DFT results

Ba6Mg11F34 (P-1, #2) | HSE | theoretical direct band gap: 9.04 eV | theoretical SOC-corrected band gap: 9.04 eV